DFT results

ordered PbS0.25Se0.25Te0.5 (Pmm2); GGA-PBE; cell parameter a: 4.465 angstrom; unit-cell parameter b: 6.385 angstrom; length of lattice vector c: 8.993 angstrom; density: 7.740 g/cm³; average nearest-neighbor distance: 3.086 angstrom
CoGeNiSi (Pmn21); GGA-PBE; cell parameter a: 3.253 angstrom; unit-cell parameter b: 5.316 angstrom; length of lattice vector c: 5.877 angstrom; density: 7.135 g/cm³; average nearest-neighbor distance: 2.308 angstrom; shortest Si nearest-neighbour distance: 2.261 angstrom